## monoclinic ZrO2 (P2_1/c), La_Zr–Nb_Zr, charge +1, spin 1/2, about C1 symmetry, nucleus: Zr with 7 O at 2.01 to 2.50 Å, 2.21 Å from the atom with the most spin
DD-PBE0 on HSE06 geometries results
remark: a lower, rearranged state exists; the isotropic part lacks core polarization
axial hyperfine parameter b of ⁹¹Zr (defined by A∥ = a + 2b): -1.01 MHz